r2SCAN meta-GGA gives Cl substituting for S (next to 2 Hg and 2 Zn) in MgHg3Zn2S6 in Cm (1 in 18) an a of 15.13 Å, a lattice parameter b of 4.027 Å, a lattice constant c of 9.610 Å, a mean distance between the dopant and its 4 nearest neighbours of 2.775 Å and a change in average atomic volume of 1.827 %.

HISS+SOC predicts that the (010) surface of ScBi3Se6 in P21/m (6.0 Å film) has an ionization energy of 5.78 eV.

HSE06 hybrid DFT gives MgCd2Hg2Te5 in Imm2 a calculated VBM–CBM gap of 1.06 eV.

r2SCAN meta-GGA predicts that Os substituting for Fe (site 1 of 5) in Fe11Si in C2/m (1 in 33) has a DOS within ~0.4 eV of E$_F$ of 0.609 states/eV per atom, a spin polarization near E$_F$ of -36.55 %, a total spin magnetic moment of the cell of 83.34 μB and a largest local magnetic moment (spin contribution) of 2.829 μB.

GGA-PBEsol predicts that Ag$_3$CuIn in Pnma has a bulk elastic modulus of 111 GPa.

GAM gives an ultrathin sheet of UNI a largest local magnetic moment (spin contribution) of 2.071 μB.

GGA-PBEsol predicts that CaPbBi$_2$As$_2$O$_{12}$ in C2 has an average volume per atom of 13.8 A^3/atom.

r2SCAN meta-GGA gives the (11-20) surface of Ga3Al2P2Sb3 in R3m (6.2 Å film) an electron affinity (EA) of 4.78 eV.

HSE06 hybrid DFT gives a (010)-oriented Ga$_3$BNAs$_3$ surface in Cm (5.5 Å thick) a calculated lowest direct bandgap of 0.811 eV.

DFT-LDA predicts that a (101)-oriented Co$_3$Si surface in I4/mcm (4.0 Å thick) has a DOS within ~0.2 eV of E$_F$ of 1.291 states/eV per atom, a spin polarization near E$_F$ of -62.13 % and a largest local magnetic moment (spin contribution) of 1.296 μB.

MVS predicts that a (100)-oriented film of Pt$_2$AgZn$_2$ (approximately 7 Å thick, indexed in the ordered unit cell, with Rh on the outermost Pt sites) has an E$_{vac}$ − E$_F$ of 4.27 eV.

MS-B86bl predicts that a (010)-oriented Al$_2$BAs$_3$ surface in Imm2 (11.4 Å thick) has an electron affinity (EA) of 3.82 eV.

DFT-LDA gives Mg$_2$ZrRh in I4/mmm (remark: doubtful: it includes the strain energy of another functional's geometry) a formation enthalpy of -0.34 eV/atom.

GGA-PBEsol gives Li$_4$IrO$_5$ in I4/m a DOS within ~0.2 eV of E$_F$ of 0.514 states/eV per atom.

HISS predicts that a (101)-oriented Y$_2$Pd$_2$Ga surface in P4/mbm (11.5 Å thick) (remark: doubtful: it includes the strain energy of another functional's geometry) has a surface energy γ of 1.23 J/m2.

r²SCAN+SOC gives PdZrWSe$_6$ in Cm a DOS within ~0.2 eV of E$_F$ of 0.206 states/eV per atom.